Calculated properties

Calculations on SrPtAs2O5 (Cmc21) with r²SCAN yield a net magnetic moment μ of 0.00 μB/atom. Calculations on RbSrNbO4 (P212121) with r²SCAN yield a volume of 17.3 Å^3/atom. Calculations on SrGa2Sn3 (Pmn21) with r²SCAN yield a net magnetic moment μ of 0.00 μB/atom. Calculations on CsAgF6 (P42/mcm) with r²SCAN yield a calculated electronic band gap of 2.15 eV. With r²SCAN, we obtain for TaNb3N4 (P-6m2) a bulk modulus B of 339 GPa. With r²SCAN, we obtain for Ni2Zn2H (Cmce) a volume of 10.0 Å^3/atom. With r²SCAN+U, we obtain for NiRuTaO6 (Pmn21) a density ρ of 7.38 g/cc and an E_compound − E_competing phases of 12 meV/atom. Calculations on Fe7Ta3O18 (0001) (P312) with r²SCAN (remark: may be polar) yield a γ_surf of 0.69 J m⁻².